Computed values

amorphous Ga-Zn oxide (Ga:Zn = 1:1), O atom (bonded to 2 Ga and 1 Zn at 1.83 to 1.93 Å), defect-free, quenched sample 3 by LAK on r2SCAN geometries (remark: such values missed their lab check; a learned potential made the glass) => C_Q(¹⁷O) 5.75 MHz
amorphous In-Zn mixed oxide with a molar In-to-Zn ratio of 5:1, O atom (bonded to 3 In at 2.03 to 2.09 Å), quenched structure 7, no defects by LAK on r2SCAN geometries (remark: such values missed their lab check; a learned potential made the glass) => C_Q(¹⁷O) 4.77 MHz